rev-vdW-DF2 gives the reaction Rh(C2H4)2(acac)* → Rh(C2H4)2* + acac* on Rh(111) precovered with 10.2 H per nm² (1.57 nm² cell, acac: acetylacetonate) a r(Rh···O) of the scissile bond in the transition structure of 2.44 Å, an absolute value of the transition-state imaginary frequency, frozen slab of 80 cm^-1, a transition-state net Bader charge of the adsorbate of -0.34 e and a zero-point energy contribution to the forward activation barrier of -0.07 eV.